{"formula": "gas-phase EI fragmentation pathway Se(SiH₃)Cl + e⁻ → [SeCl]⁺ + SiH₃ + 2e⁻", "xc": "CCSD(T)//ωB97X-D3(BJ)", "remark": "not checked against measurements", "reaction threshold energy from thermochemistry at 0 K [eV]": 12.31}
{"formula": "gas-phase dissociative electron attachment e⁻ + Hdmap → (CH3)2NCH2C(CH3)OH + H⁻", "case": "parent molecule: 1-dimethylamino-2-propanol", "xc": "ωB97M-V//ωB97X-D3(BJ)", "remark": "not checked against measurements", "reaction threshold energy from thermochemistry at 0 K [eV]": 3.11}
{"formula": "H-loss channel forming SiHBr₂⁻ in DEA to gaseous SiH₂Br₂", "xc": "CCSD(T)//ωB97X-D3(BJ)", "remark": "not checked against measurements", "reaction threshold energy from thermochemistry at 0 K [eV]": 1.24}
{"formula": "gas-phase ion-pair formation e⁻ + BH(NMe2)2 → BH(NMe2)⁺ + NMe2⁻ + e⁻", "xc": "r²SCAN-D4//ωB97X-D3(BJ)", "remark": "not checked against measurements", "reaction threshold energy from thermochemistry at 0 K [eV]": 10.58}
{"formula": "gas-phase dissociative electron attachment e⁻ + AlMe3(NCMe) → AlMe2(NCMe) + CH3⁻", "case": "NCMe: acetonitrile", "xc": "ωB97M-V//ωB97X-D3(BJ)", "remark": "not checked against measurements", "reaction threshold energy from thermochemistry at 0 K [eV]": 3.14}
{"formula": "gas-phase dissociative attachment (e + Nb(SiH₃)Cl₄ → SiH₃ + NbCl₄⁻)", "xc": "B2GP-PLYP-D3(BJ)//ωB97X-D3(BJ)", "remark": "not checked against measurements", "reaction threshold energy from thermochemistry at 0 K [eV]": -0.94}
{"formula": "dissociative electron attachment to gas-phase CF₃CHFCHF₂ forming CHF₂⁻ and CF₃CHF", "case": "parent molecule: 1,1,1,2,3,3-hexafluoropropane", "xc": "ωB97M-V//ωB97X-D3(BJ)", "remark": "not checked against measurements", "reaction threshold energy from thermochemistry at 0 K [eV]": 3.16}
{"formula": "gas-phase dissociative electron attachment e⁻ + InH2(NHtBu) → InH2⁻ + NHtBu", "xc": "B2GP-PLYP-D3(BJ)//ωB97X-D3(BJ)", "remark": "not checked against measurements", "reaction threshold energy from thermochemistry at 0 K [eV]": 1.77}
{"formula": "gas-phase ion-pair formation e⁻ + SnH2(thf) → SnH2⁻ + THF⁺ + e⁻", "case": "thf: tetrahydrofuran", "xc": "B2GP-PLYP-D3(BJ)//ωB97X-D3(BJ)", "remark": "not checked against measurements", "reaction threshold energy from thermochemistry at 0 K [eV]": 8.97}
{"formula": "electron-attachment-induced cleavage of vapor-phase HC₃N into neutral NCCC and the atomic hydrogen anion", "case": "parent molecule: cyanoacetylene", "xc": "B2GP-PLYP-D3(BJ)//ωB97X-D3(BJ)", "remark": "not checked against measurements; spin-contaminated", "reaction threshold energy from thermochemistry at 0 K [eV]": 5.41}
{"formula": "Cl-loss channel forming GeBr₂⁻ in DEA to gaseous GeClBr₂", "xc": "ωB97M-V//ωB97X-D3(BJ)", "remark": "not checked against measurements", "reaction threshold energy from thermochemistry at 0 K [eV]": 0.39}
{"formula": "the gas-phase dissociative electron attachment e⁻ + Ni(CO)(PH3) → Ni(CO)⁻ + PH3", "xc": "B2GP-PLYP-D3(BJ)//ωB97X-D3(BJ)", "remark": "not checked against measurements", "reaction threshold energy from thermochemistry at 0 K [eV]": 1.01}